DFT results

crystal; symmetry; system; theory; remark; result
intermetallic BaCuBi; P6_3/mmc; tin dopant on a bismuth site, site fraction 1/8; DFT (r2SCAN); -; "unit-cell parameter a 4.690 angstrom; unit-cell parameter c 9.717 angstrom; ⟨dNN⟩ (dopant site, 3-fold coordination) 2.609 angstrom; relative variation of the volume per atom -0.028 %"
TaRh4Al5; P4/mmm; -; DFT (r2SCAN); -; "unit-cell parameter a 2.953 angstrom; unit-cell parameter c 15.90 angstrom; crystallographic density Dx 8.715 g cm⁻³; average nearest-neighbour interatomic distance 2.597 angstrom; separation of the closest pair of atoms 2.566 angstrom"
chalcopyrite zinc tin arsenide; -; nickel dopant on a zinc site, site fraction 1/8; DFT (r2SCAN); -; "unit-cell parameter a 5.851 angstrom; unit-cell parameter c 11.69 angstrom; ⟨dNN⟩ (dopant site, 4-fold coordination) 2.317 angstrom; relative variation of the volume per atom -1.093 %"
ZrTiSe4; P2/m; Rh substituting for Ti, 12.5% Rh; r²SCAN+D3(BJ); -; "unit-cell parameter a 6.067 angstrom; b lattice parameter 3.665 angstrom; unit-cell parameter c 6.315 angstrom; ⟨dNN⟩ (dopant site, 6-fold coordination) 2.564 angstrom; relative variation of the volume per atom -1.165 %"
K3H2F; I4/mmm; chlorine dopant on a fluorine site, site fraction 1/9; DFT (r2SCAN); -; "unit-cell parameter a 3.933 angstrom; unit-cell parameter c 16.70 angstrom; ⟨dNN⟩ (dopant site, 6-fold coordination) 2.983 angstrom; relative variation of the volume per atom 2.849 %"
Ba5CaMg4; P4/mmm; Ag substituting for Mg (site 2 of 2), 1 in 16; DFT (r2SCAN); -; "unit-cell parameter a 4.325 angstrom; unit-cell parameter c 23.54 angstrom; ⟨dNN⟩ (dopant site, 8-fold coordination) 3.643 angstrom; relative variation of the volume per atom -0.958 %"
yttrium iridium gallium silicide Y2Ir3GaSi4; P-4m2; -; DFT (r2SCAN); -; "unit-cell parameter a 4.085 angstrom; unit-cell parameter c 10.09 angstrom"
edgarite (Nb3FeS6); P6322; Zn substituting for Fe, 1 in 4; DFT (r2SCAN); doubtful: the run may have ended in a false, metastable or unconverged electronic or spin state; "unit-cell parameter a 5.782 angstrom; unit-cell parameter c 11.91 angstrom; ⟨dNN⟩ (dopant site, 6-fold coordination) 2.489 angstrom; relative variation of the volume per atom 1.716 %"
calcium silicon nitride; I-42d; antimony dopant on a silicon site, site fraction 1/16; hybrid DFT (HSE06); -; "unit-cell parameter a 5.238 angstrom; unit-cell parameter c 7.147 angstrom; ⟨dNN⟩ (dopant site, 4-fold coordination) 2.068 angstrom; relative variation of the volume per atom 2.360 %"
TaFe; Pm-3m; Nb substituting for Ta, 1 in 16; DFT (r2SCAN); -; "unit-cell parameter a 3.063 angstrom; ⟨dNN⟩ (dopant site, 8-fold coordination) 2.662 angstrom; relative variation of the volume per atom 0.111 %"
barium scandium gold oxide Ba2ScAuO6; Fm-3m; -; DFT (r2SCAN); -; unit-cell parameter a 8.188 angstrom
intermetallic SrHfCu4Al2; P-6m2; zinc dopant on a copper site (7-fold site), site fraction 1/16; DFT (r2SCAN); -; "unit-cell parameter a 4.269 angstrom; unit-cell parameter c 9.001 angstrom; ⟨dNN⟩ (dopant site, 7-fold coordination) 2.746 angstrom; relative variation of the volume per atom 0.453 %"